First-principles data

We ran RPBE on r2SCAN geometries on a recoiling W atom in WS2 (2H polytype, bonded to 6 S, 150-atom cell at 0 K, at r2SCAN+rVV10's lattice, kicked about 3° off [10-10], 65° from pointing at a bonded neighbour, on a line that passes 1.4 Å from the W atom 2.8 Å ahead, one trajectory after a recoil of 35.7 eV) (remark: not checked against measurements) and found that its stored energy E_stored of the displacement damage after structural relaxation is 9.80 eV.
We ran RPBE on r2SCAN geometries on a recoiling O atom in SiO2 (α-quartz structure, bonded to 2 Si, 180-atom cell at 0 K, kicked about 3° off the line of one of its bonds, towards that neighbour, 3° from pointing at a bonded neighbour, 71° from the c axis, on a line that passes 0.1 Å from the Si atom 1.6 Å ahead, one trajectory after a recoil of 51.4 eV) (remark: not checked against measurements) and found that its stored energy E_stored of the displacement damage after structural relaxation is 18.74 eV.
When a recoiling W atom in tungsten diselenide (polytype 2H, knock-on atom with 6 bonds to Se, 150-atom box at 0 K, r2SCAN+rVV10 cell parameters, knock-on direction roughly 3° from [0001] and 48° away from heading toward a bonded neighbor, Se atom 4.9 Å ahead lying 0.2 Å off the launch axis, initial kinetic energy 17.2 eV, one simulation) is calculated with r2SCAN meta-GGA (remark: not checked against measurements; run without spin, though a magnetic state lies lower), the stored energy E_stored of the displacement damage after structural relaxation is 8.15 eV.
When a recoiling In atom in InP (F-43m) (bonded to 4 P, 144-atom cell at 0 K, kicked about 3° off [111], 3° from pointing at a bonded neighbour, on a line that passes 0.1 Å from the P atom 2.5 Å ahead) is calculated with r2SCAN molecular dynamics (remark: not checked against measurements), the total formation energy of the relaxed defects left by a recoil of 11.9 eV is 7.53 eV.